| compound | symmetry | case | theory | E_vac − E_CBM [eV] |
|---|---|---|---|---|
| CaPtAs(110) surface | Pmc2_1 | t_film = 11.7 Å | vdW-DF2 | 3.57 |